DFT results

Formula & System & Method & Remark & Result \\
\hline
amorphous InGaZnO4 of low density (4.75 g/cm³) & Zn atom (bonded to 4 O; 3.14 Å from the defect) at an O vacancy (charge +2; the missing O was bonded to 1 In, 1 Ga and 2 Zn; nearest metals Zn at 2.0 Å, Ga at 2.1 Å, Zn at 2.1 Å, In at 2.9 Å and Zn at 3.1 Å) & r²SCAN & such values missed their lab check; a learned potential made the glass & ⁶⁷Zn quadrupole coupling C_Q (eQV_zz/h) 31.1 MHz; η (EFG) 0.85 \\
2H-WSe$_2$ (P63/mmc) substitutionally doped with nitrogen to 6.7×10²⁰ cm⁻³ (2.08% of the selenium sites) & ordered uncharged dopants in a bulk layered crystal, r2SCAN+rVV10-optimized lattice of the undoped material, spin-orbit effects ignored & r2SCAN on r2SCAN+rVV10 geometries & not checked against measurements; its carriers are neither clearly free nor bound & total magnetization per dopant atom 0.39 Bohr magnetons; magnetic moment of the nitrogen atom 0.06 Bohr magnetons; magnetic moment on the atoms neighboring N 0.03 Bohr magnetons \\
B-substituted wurtzite GaN (16.7% cation-site substitution) & unstressed, one Ga$_{40}$B$_8$N$_{48}$ SQS, +P to −P along the lowest unconstrained path located, 48 f.u. switched & r2SCAN+rVV10 & - & volume per cation site at the transition state 21.12 Å^3; transition-state c/a ratio 1.672; calculated energy band gap (at the transition state) 2.45 eV \\
oxygen interstitial in a-Ga$_2$O$_3$ & where at net charge 0 the defect is a peroxide dumbbell, its two O ends bound to Ga at 1.93/2.05 Å and 1.85/2.02 Å respectively & HSE06 & a learned potential made the glass; not checked against measurements, and a related check on crystals missed; a single hole may be bound too weakly; one site in one model & E$_{CBM}$ - E(0/-) 1.44 eV; E$_{CBM}$ - E(-/2-) 2.19 eV; acceptor ionization energy (0/-) 2.22 eV; E(-/2-) - E$_{VBM}$ 1.47 eV \\